Calculated properties

- W growth on W(110) by thermal ALD, half-cycle A: W(CO)6, half-cycle B: N2O, doses: 10 Pa for 2 s then 100 Pa for 10 s, with 5 s purges: a mean-field microkinetic model on optB88-vdW//rev-vdW-DF2 (worse than guessing on published processes) (remark: this model missed its lab check; the model has no sink for the precursor's carbon, so any that stays limits growth; no sign that the precursor is stable; saturation is unsure, as dense layers rebuild the surface) ALD window upper limit (scan range 50–400 °C) 400 °C
- thermal ALD of Ru on Ru(10-11) from Ru(chd)(CO)3, then O2, doses: 10 Pa for 2 s then 100 Pa for 10 s, with 5 s purges, chd: 1,3-cyclohexadiene: a mean-field microkinetic model on optB88-vdW//rev-vdW-DF2 (worse than guessing on published processes) (remark: this model missed its lab check; the precursor already loosens a ligand as it lands; the model has no sink for the precursor's carbon, so any that stays limits growth; no sign that the precursor is stable; saturation is unsure, as dense layers rebuild the surface) ALD window upper limit (scan range 50–400 °C) 75 °C
- Ni grown by thermal ALD on Ni(111) with the Ni(dmap)2/O3/H2 sequence, doses: 10 Pa for 2 s then 100 Pa for 10 s then 100 Pa for 10 s, with 5 s purges, dmap: 1-dimethylamino-2-propoxide: a mean-field microkinetic model on r²SCAN+rVV10//rev-vdW-DF2 (worse than guessing on published processes) (remark: this model missed its lab check; the model has no sink for the precursor's carbon, so any that stays limits growth; no sign that the precursor is stable) ALD window upper limit (scan range 50–400 °C) 400 °C
- thermal ALD of Mo on Mo(111) from MoOCl4, then Al(CH3)3, doses: 10 Pa for 2 s then 100 Pa for 10 s, with 5 s purges: a mean-field microkinetic model on r²SCAN+rVV10//rev-vdW-DF2 (worse than guessing on published processes) (remark: this model missed its lab check; the window may not be saturated; a real surface may go on oxidising; saturation is unsure, as dense layers rebuild the surface) ALD window upper limit (scan range 50–400 °C) 400 °C